AlCrF6 (R-3, No. 148) was studied in DFT (LDA) (remark: doubtful: it includes the strain energy of another functional's geometry), where its formation energy from the elements equals -3.27 eV atom⁻¹.
Within PBEsol+D3, Ga4InAs4Sb (Imm2, No. 44) is found to have a calculated Eg of 0.00 eV.
Within BEEF-vdW, a (100) slab of Ga7Cu2Sr3 (C2/m, No. 12) (thickness t = 9.1 Å) is found to have an electronic DOS in a window of about ±0.2 eV centered on the Fermi energy of 0.463 states/eV per atom.
A (010) slab of orthorhombic cobalt diselenide (Pnnm, No. 58) (thickness t = 14.3 Å) was studied in BEEF-vdW, where its electronic DOS in a window of about ±0.2 eV centered on the Fermi energy equals 0.549 states/eV per atom.
A Pb-on-Sn substitution in stannite copper manganese tin selenide (on 1 of 4 sublattice sites) was studied in r2SCAN+rVV10 (remark: doubtful: it includes the strain energy of another functional's geometry), where its substitutional energy equals 0.50 eV.
Within HISS, PdPt3Sr2Si4 (P-4m2, No. 115) is found to have an electronic DOS in a window of about ±0.4 eV centered on the Fermi energy of 0.359 states/eV per atom.
V4Cr3Ru (Pmmm) was studied in SevenNet-l3i5 (machine-learned potential), where its volume per atom equals 12.8 Å3/atom.
ZnCd4Se2S3 (P1, No. 1) was studied in PET-OMat-S (machine-learned potential), where its formation energy from the elements equals -0.66 eV atom⁻¹.